Calculated properties

HSE06 gives a neutral Pd vacancy (site 5 of 5) in Pd14AuBi (P4/mmm) (32-atom cell) a density of states within about 0.4 eV of the Fermi energy of 0.884 states/eV per atom.
HSE06 gives the (10-10) face of LaPdAg2In4 (R-3m) (5.4 Å film) a vacuum work function of 3.80 eV.
HSE06 gives Al substituting for Zn (Al_Zn) in ordered Hg0.6Zn0.4Te (F222) (1 in 6) a calculated largest eigenvalue gap in the neighborhood of the Fermi level of 0.511 eV and a calculated E_LUMO − E_HOMO of 0.000 eV.
PBEsol predicts that Ca2AgAu3Ge2S8 (P2) (remark: doubtful: the cell and its end members may not have kept one structure) has a CaAg2GeS4–CaAu2GeS4 mixing energy (I222 endmembers as reference) of 6.161 meV atom⁻¹.